Calculated properties

Compound	Space group	Method	Wavelength at the reflectance minimum [nm]	Reflectance at the dip minimum [%]
Ag4ZnGa5	C2/m	r²SCAN	460	68
CaY2Au3	P4/mmm	r²SCAN	460	28
GaZn₂Y₂	Cmmm	r²SCAN	570	43
ZnAgPdHf	F4̄3m	r²SCAN	550	31
Ni₂ScY	Fm3̄m	r²SCAN	450	39
Y₂C₃	I4̄3d	r²SCAN	420	17
PbAg₂K₃Cl₉	P3̄m1	r²SCAN+rVV10	510	1
La6Mg22Al	Fm-3m	r²SCAN	460	59
Ga₂Ni₆Nd₃	Im3̄m	r²SCAN	410	48
NbP	P6̄m2	r²SCAN	410	44
La4PTe3	R-3m	r²SCAN+rVV10	650	13
Co₃Fe	Imma	r²SCAN	630	50
ScNi2RuB	P4/mmm	r²SCAN	720	54
CuRhSrGe₂	I4̄m2	r²SCAN	560	30
Sc2CoZnC	P4/mmm	r²SCAN	620	40
In₃Au₂IrY₃	P6̄2m	r²SCAN	410	40